First-principles data

Within r2SCAN+rVV10, 6-atom Rh nucleus on an Ag(111) substrate (most stable structure located, not reacted with the substrate) (remark: this method missed its lab check) is found to have an energy released per atom when isolated adatoms aggregate into the cluster (positive if exothermic) of 1.35 eV, a single-atom removal energy, referenced to an isolated adatom on the surface of 1.69 eV, a formation energy per atom relative to the bulk metal of 1.66 eV, a binding energy per atom relative to free atoms (positive = bound) of 4.13 eV, a fragmentation energy, N → 4 + 2 atoms, both fragments adsorbed of 2.00 eV and a fragmentation energy, N → 3 + 3 atoms, both fragments adsorbed of 2.16 eV.
a 4-atom Mo cluster on TiN(111), with a full layer of O in the places of the next N, and H on one O in three (most stable structure located, not reacted with the substrate) was studied in DFT (PBEsol) (remark: the same calculation in r2SCAN+rVV10 missed its lab check; rests on an intact structure that is metastable against reacting with the surface; a cluster reacted with the surface in this method; an idealized termination), where its energy released per atom when isolated adatoms aggregate into the cluster (positive if exothermic) equals 1.33 eV, its single-atom removal energy, referenced to an isolated adatom on the surface equals 2.28 eV, its formation energy per atom relative to the bulk metal equals 3.22 eV, its binding energy per atom relative to free atoms (positive = bound) equals 3.90 eV and its fragmentation energy, N → 2 + 2 atoms, both fragments adsorbed equals 2.61 eV.
a 3-atom Mo cluster on Si(111), with one H on each top Si atom (lowest form found, including any reaction with the surface) was studied in DFT (PBEsol) (remark: the same calculation in r2SCAN+rVV10 missed its lab check; it reacts with the surface, and a lower structure may well be missing), where its energy released per atom when isolated adatoms aggregate into the cluster (positive if exothermic) equals 0.45 eV, its formation energy per atom relative to the bulk metal equals 2.28 eV and its binding energy per atom relative to free atoms (positive = bound) equals 4.84 eV.
Within DFT (PBEsol), a 4-atom bismuth nucleus on the graphene surface (most stable structure located, not reacted with the substrate) (remark: the same calculation in r2SCAN+rVV10 missed its lab check) is found to have an energy released per atom when isolated adatoms aggregate into the cluster (positive if exothermic) of 2.39 eV, a single-atom removal energy, referenced to an isolated adatom on the surface of 4.01 eV, a binding energy per atom relative to free atoms (positive = bound) of 2.43 eV and a fragmentation energy, N → 2 + 2 atoms, both fragments adsorbed of 3.39 eV.
a 2-atom Ru cluster on Cu(111) (lowest form found, unreacted with the surface) was studied in DFT (PBEsol) (remark: the same calculation in r2SCAN+rVV10 missed its lab check), where its energy released per atom when isolated adatoms aggregate into the cluster (positive if exothermic) equals 1.05 eV, its single-atom removal energy, referenced to an isolated adatom on the surface equals 2.09 eV, its formation energy per atom relative to the bulk metal equals 2.85 eV and its binding energy per atom relative to free atoms (positive = bound) equals 4.91 eV.
a 3-atom Ti cluster on monolayer WSe2 (lowest form found, unreacted with the surface) was studied in DFT (PBEsol) (remark: the same calculation in r2SCAN+rVV10 missed its lab check; rests on an intact structure that is metastable against reacting with the surface), where its energy released per atom when isolated adatoms aggregate into the cluster (positive if exothermic) equals 1.61 eV, its single-atom removal energy, referenced to an isolated adatom on the surface equals 3.38 eV, its formation energy per atom relative to the bulk metal equals 2.11 eV and its binding energy per atom relative to free atoms (positive = bound) equals 3.71 eV.
Within rev-vdW-DF2, a cluster of 6 Ta atoms on the bare (0001) surface of α-Al$_{2}$O$_{3}$ (most stable structure located, not reacted with the substrate) (remark: the same calculation in r2SCAN+rVV10 missed its lab check) is found to have an energy released per atom when isolated adatoms aggregate into the cluster (positive if exothermic) of 2.32 eV, a single-atom removal energy, referenced to an isolated adatom on the surface of 2.69 eV, a formation energy per atom relative to the bulk metal of 2.18 eV, a binding energy per atom relative to free atoms (positive = bound) of 6.07 eV, a fragmentation energy, N → 4 + 2 atoms, both fragments adsorbed of 3.80 eV and a fragmentation energy, N → 3 + 3 atoms, both fragments adsorbed of 3.71 eV.
Within r2SCAN+rVV10, a supported Fe_2 cluster on bare m-HfO$_{2}$($\bar{1}$11) (most stable structure located, not reacted with the substrate) (remark: this method missed its lab check; rests on an intact structure that is metastable against reacting with the surface) is found to have an energy released per atom when isolated adatoms aggregate into the cluster (positive if exothermic) of 0.52 eV and a single-atom removal energy, referenced to an isolated adatom on the surface of 1.04 eV.
Within RPBE, 5-atom Au nucleus on a Ta(110) substrate (most stable structure located, not reacted with the substrate) (remark: the same calculation in r2SCAN+rVV10 missed its lab check) is found to have an energy released per atom when isolated adatoms aggregate into the cluster (positive if exothermic) of -0.09 eV, a single-atom removal energy, referenced to an isolated adatom on the surface of -0.12 eV, a formation energy per atom relative to the bulk metal of -1.13 eV, a binding energy per atom relative to free atoms (positive = bound) of 3.58 eV and a fragmentation energy, N → 3 + 2 atoms, both fragments adsorbed of -0.08 eV.
4-atom Ru nucleus on a W(110) substrate (most stable structure located, not reacted with the substrate) was studied in RPBE (remark: the same calculation in r2SCAN+rVV10 missed its lab check), where its energy released per atom when isolated adatoms aggregate into the cluster (positive if exothermic) equals 0.01 eV, its single-atom removal energy, referenced to an isolated adatom on the surface equals 0.08 eV, its formation energy per atom relative to the bulk metal equals -0.17 eV, its binding energy per atom relative to free atoms (positive = bound) equals 6.14 eV and its fragmentation energy, N → 2 + 2 atoms, both fragments adsorbed equals 0.37 eV.
Within HSE06+D3(BJ)//r2SCAN+rVV10, a 2-atom Ta cluster on monolayer h-BN (lowest form found, unreacted with the surface) (remark: the same calculation in r2SCAN+rVV10 missed its lab check) is found to have an energy released per atom when isolated adatoms aggregate into the cluster (positive if exothermic) of 2.03 eV, a single-atom removal energy, referenced to an isolated adatom on the surface of 4.06 eV and a binding energy per atom relative to free atoms (positive = bound) of 2.67 eV.
Within RPBE, a 3-atom Ir cluster on Ir(111) (lowest form found, unreacted with the surface) (remark: the same calculation in r2SCAN+rVV10 missed its lab check) is found to have an energy released per atom when isolated adatoms aggregate into the cluster (positive if exothermic) of 0.58 eV, a single-atom removal energy, referenced to an isolated adatom on the surface of 1.06 eV, a formation energy per atom relative to the bulk metal of 1.23 eV and a binding energy per atom relative to free atoms (positive = bound) of 5.30 eV.
Within rev-vdW-DF2, an adsorbed cobalt cluster of 5 atoms on single-layer WS$_{2}$ (most stable structure located, not reacted with the substrate) (remark: the same calculation in r2SCAN+rVV10 missed its lab check) is found to have an energy released per atom when isolated adatoms aggregate into the cluster (positive if exothermic) of 0.64 eV, a single-atom removal energy, referenced to an isolated adatom on the surface of 0.68 eV, a formation energy per atom relative to the bulk metal of 2.02 eV and a binding energy per atom relative to free atoms (positive = bound) of 3.15 eV.
Within rev-vdW-DF2, an adsorbed palladium cluster of 5 atoms on single-layer MoS$_{2}$ (most stable structure located, not reacted with the substrate) (remark: the same calculation in r2SCAN+rVV10 missed its lab check) is found to have an energy released per atom when isolated adatoms aggregate into the cluster (positive if exothermic) of 0.26 eV, a single-atom removal energy, referenced to an isolated adatom on the surface of 0.44 eV, a formation energy per atom relative to the bulk metal of 1.43 eV, a binding energy per atom relative to free atoms (positive = bound) of 2.59 eV and a fragmentation energy, N → 3 + 2 atoms, both fragments adsorbed of 0.66 eV.
Within rev-vdW-DF2, a 4-atom cobalt nucleus on the clean GaN(10$\bar{1}$0) surface (most stable structure located, not reacted with the substrate) (remark: the same calculation in r2SCAN+rVV10 missed its lab check; the flat form isn't level) is found to have an energy released per atom when isolated adatoms aggregate into the cluster (positive if exothermic) of 1.08 eV, a single-atom removal energy, referenced to an isolated adatom on the surface of 1.15 eV, a formation energy per atom relative to the bulk metal of 1.54 eV, a binding energy per atom relative to free atoms (positive = bound) of 3.63 eV and a fragmentation energy, N → 2 + 2 atoms, both fragments adsorbed of 0.55 eV.
an adsorbed rhodium cluster of 3 atoms on single-layer MoSe$_{2}$ (most stable structure located, not reacted with the substrate) was studied in DFT (PBEsol) (remark: the same calculation in r2SCAN+rVV10 missed its lab check; rests on an intact structure that is metastable against reacting with the surface), where its energy released per atom when isolated adatoms aggregate into the cluster (positive if exothermic) equals 0.50 eV, its single-atom removal energy, referenced to an isolated adatom on the surface equals 0.90 eV, its formation energy per atom relative to the bulk metal equals 2.64 eV and its binding energy per atom relative to free atoms (positive = bound) equals 4.04 eV.